First-principles data

Calculations on one impact of a neutral 50 eV Ar atom on pristine Cu(100) (incident along the normal, on a line that passes 0.95 Å from Cu at the top and 1.75 Å from Cu at the top, slab at 0 K, depths below the host's highest atom, negative above it) with r²SCAN molecular dynamics (remark: one trajectory, not a mean) yield a nearest-neighbor distance d_NN of the projectile at 0.8 fs of 3.98 Å, a nearest-neighbor distance d_NN of the projectile at 5 fs of 3.36 Å, a nearest-neighbor distance d_NN of the projectile at 9.2 fs of 2.74 Å, a nearest-neighbor distance d_NN of the projectile at 13.4 fs of 2.14 Å, a nearest-neighbor distance d_NN of the projectile at 17.7 fs of 1.60 Å and a nearest-neighbor distance d_NN of the projectile at 21.7 fs of 1.36 Å.
With PBEsol on HSE06 geometries, we obtain for Ti on Hf's site next to Zr on Hf's site in monoclinic HfO2 in P21/c (charge -1, spin 1/2, about C1 symmetry) a total net spin on hafnium atoms of 0.06 electrons, a total net spin on oxygen atoms of 0.11 electrons, a total net spin on titanium atoms of 0.82 electrons and a total net spin on zirconium atoms of 0.01 electrons.
Calculations on ZnO (space group P63mc) with 1.39% Ti occupancy of the Zn sites (5.9×10²⁰ Ti atoms per cm³) (periodic array of neutral dopants, at the undoped r2SCAN lattice, site symmetry 3m) with r2SCAN meta-GGA (remark: not checked against measurements) yield an average Ti nearest-neighbor distance of 1.843 Å, a shortest distance from Ti to an atom in its first coordination shell of 1.840 Å, a max. Ti NN distance of 1.844 Å, an off-site displacement of the titanium atom of 0.02 Å and an average first-shell distance around the replaced atom in the undoped lattice of 1.973 Å.
With RPBE on r²SCAN geometries, we obtain for the Mn_i defect in W2C in P-31m (remark: not checked against measurements) a solution energy of Mn relative to bulk Mn of 3.83 eV.
Calculations on N on O's site next to a vacancy of Y in cubic Y2O3 in Ia-3 (charge +1, spin 1/2, on the Y site with 6 O at a mean 2.28 Å, about C1 symmetry, nucleus: O with 1 N at 1.36 Å and 3 Y at 2.43 to 2.74 Å, 1.36 Å from the atom with the most spin, mean of 2 alike) with r²SCAN on HSE06 geometries (remark: in a test radical the isotropic part was over 25% off the all-electron value) yield an isotropic part of the ¹⁷O hyperfine tensor of -25.5 MHz and a uniaxial hyperfine constant b of the oxygen-17 nucleus (A∥ = a + 2b) of -26.3 MHz.
With PBEsol on HSE06 geometries, we obtain for the La_Zr–Sc_Hf center in HfZrO4 in Pc (polar orthorhombic phase, Hf and Zr in alternate (001) planes, charge -1, spin 1/2, about C1 symmetry, nucleus: La with 8 O at 2.30 to 2.93 Å, part of the defect, 2.31 Å from the atom with the most spin) (remark: this charge is never the stable one; the isotropic part lacks core polarization) an isotropic HFCC for lanthanum-139 of 94.0 MHz and an anisotropic HF constant b of ¹³⁹La (defined by A∥ = a + 2b) of 52.6 MHz.
Calculations on the reaction Ru(EtCp)(dmpd)* → Ru(dmpd)* + (EtCp)* on Ru(10-15) precovered with 5.9 CO per nm² (1.69 nm² cell, dmpd: 2,4-dimethylpentadienyl) with r²SCAN+rVV10//rev-vdW-DF2 (remark: the same calculation in rev-vdW-DF2 missed its lab check on clean surfaces' barriers; no saddle was found on the path; the clean surface's value is doubtful; it binds differently on the clean surface) yield a ΔE_max of the proposed path (covered − clean surface, gas-phase reference) of 0.54 eV.
Calculations on molecular O2 trapped interstitially in an amorphous In/Ga/Zn oxide, In:Ga:Zn = 1:1:2 (at a site beside a void where it rests at charge 0 as a triplet O2 molecule, with O bonded to no metal, and O bonded to no metal) with r2SCAN meta-GGA (remark: a learned potential made the glass; not checked against measurements, and a related check on crystals missed; one site in one model; includes a lasting rearrangement of the glass) yield a (2-/0) thermodynamic transition level below the conduction band edge of 0.42 eV, a (-/0) thermodynamic transition level below the conduction band edge of 0.55 eV and a (2-/-) thermodynamic transition level below the conduction band edge of 0.28 eV.
With G0W0 from r²SCAN + r²SCAN relaxation energies, we obtain for the Bi_Zn defect in MgZnO2 in Pmc21 (an ordered alloy) (remark: spin-orbit coupling matters here, and is left out; an unsure finite-size correction; the host's gap may be too narrow; not converged with the cell's size; not checked against measurements) a (+/2+) thermodynamic transition level above the valence band edge of 0.97 eV.
With PBE0-D3(BJ)//ωB97X-D3(BJ), we obtain for the gas-phase dissociative electron attachment e⁻ + Si(OMe)3(dmp) → Si(OMe)2(dmp) + OCH3⁻ (dmp: 3-dimethylaminopropyl) (remark: not checked against measurements) a thermochemical onset at 0 K of 3.40 eV.
Calculations on H diffusion along the coincidence interface of Ru(0001) with TiN(001) (matched at 16:11 surface cells, rotated by 4.3°, TiN strained by 3.1% and -0.2%) with r2SCAN meta-GGA (remark: this method missed its lab check; an idealized interface) yield a segregation energy, E_seg, with respect to the most stable bulk site in Ru (negative for attraction) of -0.14 eV.
Calculations on the band of the O-H stretch of OH bonded to two La (one mode per cell) at the reacting site after the step O-H* + HfCl4 → O-HfCl3* + HCl on hydroxylated hexagonal La2O3(0001) surface with 10.0 OH/nm² (1.2 nm² cell) with rev-vdW-DF2 (remark: not checked against measurements; one of several forms of this termination; the product may have lower forms) yield a surface-normal component of the infrared intensity per cell of 6.3 km/mol.
With transition-state theory on ωB97M-V//r²SCAN+rVV10, we obtain for the reaction O-Mn(C5H5)* + H2S → O-Mn(SH)* + CpH (co-reactant's ligand exchange; following O-H* + MnCp2 → O-Mn(C5H5)* + CpH; the grafted Mn is bonded to one O and one OH of the surface) on hydroxylated α-cristobalite SiO2(101) with 4.9 single silanols per nm² (1.63 nm² cell) (remark: r2SCAN+rVV10 missed its lab check on barriers; the reference surface isn't in its lowest form; the reference surface relaxed to a lower form) a log rate (base 10, s⁻¹ per free site) with the gas at 1 Torr as the initial state, at 100 °C of 0.1, a log rate (base 10, s⁻¹ per free site) with the gas at 1 Torr as the initial state, at 200 °C of 0.5, a log rate (base 10, s⁻¹ per free site) with the gas at 1 Torr as the initial state, at 300 °C of 0.8, a log rate (base 10, s⁻¹ per free site) with the gas at 1 Torr as the initial state, at 400 °C of 1.0, a log10 k (s⁻¹) for barrier crossing from the adsorbed state, 100 °C of 4.0 and a log10 k (s⁻¹) for barrier crossing from the adsorbed state, 200 °C of 5.7.
Calculations on an O atom (bonded to 1 In and 3 Zn; 2.55 Å from the defect) at interstitial H (charge -1; as a hydroxyl; nearest metals In at 2.2 Å, Zn at 2.3 Å, Zn at 2.3 Å, Zn at 2.5 Å and Zn at 2.8 Å) in amorphous oxide of In and Zn in the atomic ratio 1:1 with r2SCAN meta-GGA (remark: not checked against measurements; a learned potential made the glass; it may ionize in a larger cell; metals trap two of the electrons, and in HSE06 such forms are almost never as stable as charge +1; without the cell's charged background, about 0.2 eV higher per unit of positive charge; with the core hole its sign may differ) yield an initial-state ΔBE(O 1s) vs. the O mean in the defect-free film of 0.44 eV and an initial-state ΔBE(O 1s) vs. the same atom without the defect of 0.10 eV.
With HSE06 hybrid DFT, we obtain for Ti/2H-MoS2 (adatom on a free-standing monolayer, ε_xx = ε_yy = +2%) (remark: not checked against measurements) a binding energy of the free neutral atom to the sheet (positive if bound) of 2.49 eV.
With r²SCAN on r²SCAN+rVV10 geometries, we obtain for a C atom (in C2H6N; bonded to 3 H and N; one of 2 alike) of the adsorbed product of the step Ti(NMe2)4 → Ti(NMe2)3* + NMe2* on clean (100) surface of silicon with p(2×2) ordering of buckled dimers (coverage 0.85 per nm²) (remark: the product may have lower forms) a ground-state q_Bader(C) of 0.37 e, a net Bader charge of the core-ionized carbon atom, core-hole charge included of -0.78 e, an adsorbate Bader electron gain in the core-hole state (overstates charge transfer) of 0.15 and a spread of the C 1s initial-state shifts across like atoms (highest minus lowest) of 0.24 eV.